First-principles data

## BaCuAg2In (No. 107)
optB88-vdW results
average DOS within approximately ±0.2 eV of the Fermi level: 0.475 states/eV per atom

## Zr2PdCu (No. 123)
PBEsol results
average DOS within approximately ±0.2 eV of the Fermi level: 1.067 states/eV per atom
mean carrier speed at the Fermi energy: 3.425 10⁵ m/s
shear modulus (VRH average): 27.32 GPa
E_Hill: 77.02 GPa
elastic modulus C11: 165.1 GPa
elastic modulus C12: 142.1 GPa

## Zn4Sn3SiP8 (No. 5), biaxially strained by -1.2% in the (001) plane
HSE06 results
a-axis length: 7.820 angstrom
unit-cell edge length b: 10.99 angstrom
c: 7.977 angstrom
ρ_calc: 4.329 g/cm^3
average nearest-neighbor distance: 2.351 angstrom
shortest bond length from Sn to its first coordination sphere: 2.468 angstrom

## CoPt7Ge4 (Pm), +3% biaxial strain in the (001) plane
r²SCAN results
average DOS within approximately ±0.4 eV of the Fermi level: 0.366 states/eV per atom

## CaZrSiGeO7 (No. 1), biaxially strained by -0.8% in the (001) plane
HSE06+BSE results
Eb (lowest direct exciton): 1.017 eV
energy of the first bright exciton: 5.521 eV
refractive index at 589 nm including excitonic effects: 1.914

## HfSc2Zn3 (P4/mmm)
r²SCAN results
ρ_calc: 7.079 g/cm^3
average nearest-neighbor distance: 2.864 angstrom
a-axis length: 3.298 angstrom
c: 10.02 angstrom
mean bond length between the Sc site and its 14 nearest neighbours: 3.063 angstrom

## W3Mo4 (No. 42), +0.8% uniaxial strain parallel to [001]
r²SCAN results
distance from tungsten to the furthest atom in its first coordination sphere: 2.756 angstrom
average lateral strain: -0.239 %

## Cr2Au3Cu (No. 123)
OFR2 results
remark: not the ground state
net magnetization: 1.27 μB/atom